{"formula": "monoclinic calcium metavanadate", "sg": "C2/m", "observed": "static permittivity = 10.2 (monoclinic, ceramic, microwave frequency, 95.5% dense)", "xc": "PBEsol", "static dielectric constant": 11.1}